First-principles data

CoPt (space group Pmma) by rev-vdW-DF2 (remark: not the ground state; doubtful: it includes the strain energy of another functional's geometry) => heat of formation 0.0 eV per atom [expt.: CoPt (P4/mmm): formation enthalpy = -26.8 kJ/mol, or -0.139 eV/atom (ordered)]
V2SSe2Te (space group P3m1) by LDA (remark: doubtful) => heat of formation -0.7 eV per atom
SnGe3S2Se2 (space group R3m), -0.5% (0001) biaxial strain by PBEsol => energy difference ΔE with respect to the unstrained lattice 0.342 meV atom⁻¹, average in-plane normal stress (+ tensile, − compressive) -0.502 GPa
antifluorite Rb2O by AM05 => computed minimum direct band gap 2.223 eV
VNi6Bi (space group P4/mmm), -1% biaxial strain in the (001) plane by WC (remark: doubtful: the average over energy may be far from the value at the Fermi level itself, and can even change the other way) => density of states within about 0.2 eV of the Fermi energy 0.815 states/eV per atom
zircon-type ScVO4 (space group I41/amd) by PET-OMAD-S (machine-learned potential) => second-order elastic constant C44 23.81 GPa, highest Gamma-point phonon wavenumber of the calculated cell 912.4 cm^-1, isotropic Poisson ratio (VRH) 0.369, polycrystalline P-wave velocity 7.433 km s⁻¹, transverse elastic wave velocity in the polycrystal 3.383 km s⁻¹, elastic Debye temperature θ_D 501.4 K
SrCaIr2Fe2Si4 (space group C222) by MS-B86bl => density of states within about 0.2 eV of the Fermi energy 0.598 states/eV per atom
Zr2CoRh (space group P4/mmm) by MACE-MPA-0 (machine-learned potential) (remark: without LO-TO splitting) => highest Γ-point phonon frequency 198 cm^-1
Sr2TeH2 (space group I4/mmm) by MS2 => computed minimum direct band gap 2.175 eV
Sn2SSe3 (space group C2) by r²SCAN => minimum optical phonon frequency ω_min at the Γ point (imaginary modes negative) 43.31 cm^-1, average lattice thermal conductivity at 300 K 1.545 W/m·K, average κ_L at 300 K (isotopically pure) 1.569 W/m·K
W (space group Pm-3n), +0.5% uniaxial strain along [110] by PBEsol (remark: without LO-TO splitting) => highest Γ-point phonon frequency 254 cm^-1
CdPb3Sn2Se4Te2 (space group C2) by PBEsol (remark: doubtful: it relaxed to a cell whose proportions differ from the given one's by over 8%) => V/N 28 A^3/atom